Calculated properties

Compound	Symmetry	Functional	Total (electronic + ionic) dielectric constant passed to AMSET	Effective polar phonon frequency in energy units [meV]
ordered AgInTe0.5S1.5	C2	phonons at Γ and the response to a field (r2SCAN)	10.6	29
Ba2YInSe5	Cmc21	phonons at Γ and the response to a field (r2SCAN)	13.2	21